Calculated properties

Calculations on an adlayer of SiH on Ni(111) (0.85 nm² cell) with rev-vdW-DF2 (remark: not checked against measurements; the surface itself rearranges) yield a mean formation energy per adsorbate (14.2 per nm², against SiH4(g) and H2(g)) of -0.92 eV.
Calculations on a single Ru adatom on Mo(110) covered by one pseudomorphic Ag layer with GGA-PBEsol (remark: the same calculation in r2SCAN+rVV10 missed its lab check on metal adatoms; the clean slab's structure differs between functionals; the added element's arrangement is assumed) yield an adsorption energy from the free atom (negative if bound) of -3.549 eV.
Calculations on the reaction Mo(PhEt)2 → C16H19Mo* + H* (by C-H scission; Mo(PhEt)2 = bis(ethylbenzene)molybdenum) at a full inhibitor layer of butylphosphonic acid (bound by BuPO3H2 → PC4H10O3* + ½ H2; 5.4 per nm²), less one molecule per cell, on W(110) (clean surface) (1.48 nm² supercell) with r2SCAN+rVV10 (remark: not checked against measurements; an unconfirmed saddle; the reference layer relaxed to a lower form) yield a transition-state energy (relative to the separated reactants) of 1.73 eV, an activation barrier (from the adsorbed state) of 2.35 eV and a shift of the transition-state energy by the inhibitor (inhibited less uninhibited surface, each at its best site) of 5.64 eV.
Calculations on Cu_Si in MoSi2(112) (tetragonal phase, Si termination, depth 0.5 Å) with rev-vdW-DF2 (remark: this method missed its lab check on pure metals) yield a substitution energy (Cu taken from solid Cu, Si returned to solid Si) of 0.41 eV and a segregation energy (from the like site 4.4 Å deep, negative if this site is favored) of -1.29 eV.
With TASK on r2SCAN geometries, we obtain for Si-site-doped SiGe (F-43m) with 7.3×10²⁰ P atoms per cm³ (3.12% of that sublattice) (ordered alloy supercell, periodic charge-neutral doping, pristine r2SCAN lattice constants, SOC not included) (remark: the same calculation in HSE06 missed its lab check) a Fermi level above the valence band edge of 1.298 eV, an optical effective mass of the electrons of 0.380 m_e and a unscreened plasma energy of 1.63 eV.
Calculations on a pair of neutral He and In atoms in vacuum (head-on impact, CM-frame energies, lowest electronic state obtained) with scalar-relativistic Hartree-Fock (remark: not checked against measurements) yield a distance of closest approach (at 1000 eV) of 0.281 Å and a distance of closest approach (at 3000 eV) of 0.1588 Å.
Calculations on an unsupported nanowire of diameter 0.61 nm with its axis along [0001], made of WC (P-6m2, No. 187) (wire stoichiometry W4C4, 8 atoms in the 1D unit cell) with r2SCAN meta-GGA (remark: partly reconstructed from the ideal cut; magnetic here, unlike the bulk, perhaps spuriously) yield a mean change in bond length on relaxing from the ideal cut of 3.5 % and a largest distance between nuclei across the wire of 4.1 Å.
With r2SCAN+rVV10, we obtain for a C atom (in C8H23HfN4; bonded to 2 H, N and C; one of 2 alike) of the adsorbed product of the step O-Hf(NEtMe)3* + Me2NNH2 → O-Hf(NEtMe)2(NHNMe2)* + HNEtMe (earlier: Hf(NEtMe)4 binds at O-H and loses NEtMe as HNEtMe) on α-cristobalite SiO2(101) with 4.9 single silanols per nm² (coverage 0.61 per nm²) (remark: the product may have lower forms) a shortest bond length C-H of 1.09 Å, a longest bond length C-H of 1.10 Å, a bond length C-N of 1.46 Å, a bond length C-C of 1.53 Å and a height above the adsorbate-free surface's top heavy atom of 2.0 Å.
With LC-ωPBE-D3(BJ)/SMD//B3LYP-D4, we obtain for the aqueous cleavage of the Ge-Ge bond of Ge(GeH3)(OH)2-GeH3 (a cluster model of germanium) by two HF (3 further explicit waters, etchant at 1 mol/L, its parts already together, associative path) (remark: this method missed its lab check; a lower path may exist; ωB97M-V's barriers for Ge and SiGe are far above those from measured etch rates) a Gibbs energy barrier at 25 °C (largest rise from the reactants or any minimum reached first) of 163.9 kJ/mol and a log10 of the Eyring rate per bond in s⁻¹ (25 °C, 1 mol/L of preassociated etchant) of -15.9.
With RPBE, we obtain for Al diffusion along the Σ5 (210)[001] symmetric tilt grain boundary in fcc Cu (remark: the same calculation in r2SCAN missed its lab check) an activation energy including any defect formation (along [001]) of 0.68 eV, an activation energy including any defect formation (along [1-20]) of 0.68 eV, an activation energy in the easiest direction minus the bulk's of -0.96 eV and an activation energy in the easiest direction minus the bulk's, plus the segregation energy of -1.05 eV.
Calculations on the gas-phase addition Nb((CH3)3CN)(N(CH3)2)3 + SiH4 → NbH(SiH3NC(CH3)3)(N(CH3)2)3 with transition-state theory with Eckart tunneling on PW6B95-D3(BJ)//ωB97X-D3(BJ) (remark: not checked against measurements; may be far slower at low pressure) yield a log10 of the rate constant in cm³ molecule⁻¹ s⁻¹ (100 °C, high-pressure limit) of -22.0, a log10 of the rate constant in cm³ molecule⁻¹ s⁻¹ (200 °C, high-pressure limit) of -20.4, a log10 of the rate constant in cm³ molecule⁻¹ s⁻¹ (300 °C, high-pressure limit) of -19.2 and a log10 of the rate constant in cm³ molecule⁻¹ s⁻¹ (400 °C, high-pressure limit) of -18.4.
With RPBE at r2SCAN's lattice, we obtain for the N_O-N_O associate in ZnGaInO4 (P2/m, No. 10) (Ga and Zn ordered in rows, charge +2, C1 symmetry, local vibrational mode: the only one, mainly a stretch of N-N) (remark: its lab check passed, but had no case like this; the ground state's spin is unsure) a harmonic wavenumber of 1314 cm-1.
With r2SCAN+rVV10, we obtain for a surface O atom (bonded to H and Al, and to Nb of the adsorbate; donating 2 H bonds to O; 0.4 Å above the adsorbate-free surface's top heavy atom) beside intact adsorbed NbF5 on hydroxylated alpha-phase Al2O3 (0001) with 15.3 × 10¹⁴ bridging OH groups per cm² (0.73 nm⁻² coverage) (remark: a bond of the surface opens) a bond length O-H of 1.00 Å, a bond length O-Al of 1.96 Å, a bond length O-Nb (to the adsorbate) of 2.12 Å and a shortest hydrogen-bond length from H to its acceptor (donated to O) of 1.89 Å.
With HSE06 hybrid DFT, we obtain for Ni_i in t-Te (remark: an unsure finite-size correction; a lower state may be missing; this method missed its lab check on levels) an emission width at 300 K (hole capture at charge 0) of 0.25 eV.
Calculations on gaseous Y(SMe)3⁺ (doublet, cation of: tris(methanethiolato)yttrium) with ωB97X-D3(BJ) yield a zero-point energy of 3.186 eV.
With r2SCAN meta-GGA, we obtain for In (I4/mmm) (body-centred tetragonal structure, in tension along [100], other stresses relaxed) (remark: in r2SCAN the structure is unstable, or nearly so, even before it's strained) a strain energy (at 1% tensile strain) of 0.2 meV/atom, a strain energy (at 1.75% tensile strain) of 0.5 meV/atom, a strain energy (at 2.1% tensile strain) of 0.7 meV/atom and a strain energy (at 2.5% tensile strain) of 0.9 meV/atom.